compound & symmetry & theory & hole polaron mass [m_e] \\
\hline
wurtz-stannite AgCd2GaSe4 & - & r²SCAN+rVV10 and r²SCAN & 0.71 \\
LuTaO4 (lutetium tantalum oxide) & No. 88 & r²SCAN & 9.9 \\
CuAu-ordered Ga0.5Al0.5As & - & r²SCAN & 0.48 \\
LuCuS2 & Pnma & r²SCAN & 1.2 \\
PdO2 (palladium oxide) & No. 164 & r²SCAN+rVV10 and r²SCAN & 3.6 \\
β-LiAsSe2 & - & r²SCAN & 0.76 \\
Ba3Sr2CaTe6 (barium strontium calcium telluride) & No. 12 & r²SCAN+rVV10 and r²SCAN & 0.76 \\
BaTaVO6 & P3 & r²SCAN & 6.9 \\
NbOBr3 & P-421m & r²SCAN+rVV10 and r²SCAN & 6.7 \\
MgB7 (magnesium boride) & No. 74 & r²SCAN & 1.7 \\
ScTaIr2Sb2 (scandium tantalum iridium antimonide) & No. 31 & r²SCAN & 0.68 \\
BiTaO4 & I41/a & r²SCAN & 3.7 \\